Calculated properties

Cu<sub>3</sub>Pd<sub>3</sub>Pt (R-3)
functional: GGA-PBEsol
density of states within about 0.4 eV of the Fermi level: 0.940 states/eV per atom

ZrHf<sub>2</sub>S<sub>4</sub>Se<sub>2</sub> (C2), freestanding sheet, 1-layer
functional: r2SCAN meta-GGA
remark: doubtful
electron effective mass: 0.44 m_e